Calculated properties

At the r2SCAN level, Rh2AlGa in R-3m (4 + 4 superlattice) shows a volume of 13.4 Å³ per atom.
At the SevenNet-0 (machine-learned potential) level, cubic perovskite KZnF₃ shows an energy of formation of -2.55 eV per atom.
At the mTASK level, a 2D form of Sc₂Se₃ (2L, θ = 180°, Se aligned over a deeper Se atom) shows an ionization potential of 6.88 eV.
According to MACE-MPA-0 (machine-learned potential), CrCoGa in I4mm has a volume of 11.9 Å³ per atom.
At the LAK level, NbAs in I4₁md shows an energy of formation of -0.70 eV per atom.
At the vdW-DF2 level, FeCo₄ZnGa₂ in P4/mmm (remark: doubtful: it includes the strain energy of another functional's geometry) shows an energy of formation of 0.02 eV per atom.
According to r2SCAN, TlAgSe in P4/nmm has a median energy of the optical transitions of 3.105 eV.
According to SevenNet-l3i5 (machine-learned potential), LiBaCaCuO₄ in Pmm2 (2/2 superlattice) has an energy of formation of -1.87 eV per atom.
At the HISS level, a 2D form of PbZnSeTe (parallel bilayer, Se-on-Zn stacking) shows a theoretical band gap of 1.71 eV.
According to BEEF-vdW, SrMg₂Cu in Cmcm (remark: doubtful: it includes the strain energy of another functional's geometry) has an energy of formation of -0.12 eV per atom.
According to PBEsol, Zn₂SeS in P4̄m2 (1/1 superlattice) has a hole mass (harmonic mean over directions) of 0.295 m_e.
According to r2SCAN, CaYPd₄Si₂P₂ in Pmn2₁ (2/2 superlattice) has an energy of formation of -0.98 eV per atom.
At the PBEsol level, Y2MoO2 in I4/mmm shows an elastic Debye temperature of 321.0 K.
According to r2SCAN, TaCoIr in Pmma (2 + 2 superlattice) has a density of states within about 0.4 eV of the Fermi level of 0.586 states/eV per atom.
According to r2SCAN, Li2MnBr2Cl2 in Pmm2 (2 + 2 superlattice) has a shear modulus (Hill average) of 14.31 GPa, a Young's modulus (Hill average) of 35.86 GPa, a largest spin moment on one atom of 4.566 μB, an orbital moment of the most magnetic element of 0.003 μB, a Poisson's ratio (Hill average) of 0.253 and a longitudinal speed of sound in a polycrystal of 3.646 km/s.
According to PBEsol+DMFT, CrWMn2O8 in C2/m (2 + 2 superlattice) has a largest lasting moment of a d shell in the paramagnet of 4.800 μB and a largest instantaneous moment of a d shell of 4.821 μB.
According to r2SCAN, RuCo in Pmma has a density of states within about 0.4 eV of the Fermi level of 1.069 states/eV per atom, a spin polarisation near the Fermi level of 2.49 % and a largest spin moment on one atom of 1.532 μB.
According to PBEsol, Fe₃Ir in P6₃/mmc has an energy of formation of -0.08 eV per atom.
According to r2SCAN, PdRu in P6̄m2 (1/1 superlattice) has a density of states within about 0.4 eV of the Fermi level of 1.350 states/eV per atom.
According to HSE06, Zr3Ti3CN2 in P31m (1 + 1 superlattice) (remark: doubtful) has a net moment of 0.23 μB per atom.
At the RPA@r2SCAN level, LaPtCu₂ in R3m shows an energy of formation of -0.47 eV per atom.
At the r2SCAN+rVV10 level, TiNi₅ in Cmmm shows an energy of formation of -0.26 eV per atom.
At the r2SCAN+rVV10 level, TiSeS in R3̄m (4/4 superlattice) shows a volume of 20.9 Å³ per atom.
At the r2SCAN level, Ir₂SnGe in P3̄m1 (2/2 superlattice) shows a density of 13.37 g/cm³, a mean distance to the nearest neighbour of 2.609 Å, a lattice constant a of 3.836 Å, a lattice constant c of 11.23 Å, a mean distance from Sn to its 6 nearest neighbours of 2.658 Å and a mean distance from Ge to its 6 nearest neighbours of 2.587 Å.
At the r2SCAN level, Pb₂Cd₂S₃Se in R3m shows a volume of 24.0 Å³ per atom.
According to AM05, Ti3Nb3Si2 in P21/m (2 + 2 superlattice) has a density of states within about 0.4 eV of the Fermi level of 0.883 states/eV per atom.
At the HSE03+SOC level, LiCu3 in I4/mmm shows a theoretical band gap of 0.00 eV.
According to PBEsol+DMFT, Sc₂Fe₂CoAl in C2/m has a largest lasting moment of a d shell in the paramagnet of 1.150 μB, a largest instantaneous moment of a d shell of 2.037 μB and a mass enhancement of the quasiparticles of 2.401.
According to rVV10, TaNbS4 in P-3m1 (1 + 1 superlattice) has an elastic constant C33 of 53.82 GPa, an elastic constant C44 of 14.38 GPa and a Poisson's ratio (Hill average) of 0.236.
According to EAM (force field), MoPt₂Co in Cmcm has a volume of 14.3 Å³ per atom.
According to rSCAN, Cr₄AlGa in P4/mmm (1/1 superlattice) has a net moment of 0.32 μB per atom.
At the LDA level, BaSrNi₂S₆ in P6̄m2 (1/1 superlattice) (remark: doubtful: it includes the strain energy of another functional's geometry) shows an energy of formation of -1.03 eV per atom.